Calculated properties

compound  case  functional  remark  ²H quadrupole coupling constant C_Q [MHz]  EFG asymmetry parameter η
amorphous InGaZnO4  H atom (neighbours In at 1.78 Å (which has 4 O), In at 1.97 Å (4 O); nearest O at 2.46 and 2.54 Å) at an O vacancy holding one H (charge -1; as H on metal; the missing O was bonded to 2 In and 1 Zn; nearest metals In at 2.0 Å, In at 2.1 Å, Zn at 2.4 Å, Ga at 2.8 Å and Ga at 2.9 Å)  r2SCAN  such values missed their lab check, which had only other elements; a learned potential made the glass; metals trap two of the electrons, and in HSE06 such forms are almost never as stable as charge +1  0.072  0.15